Y2CuO4 [I4/mmm] by DFT (LDA) -> calculated band gap 0.00 eV
Cu₅Pd₅EuK [Cmm2] by revPBE+U -> calculated band gap 0.00 eV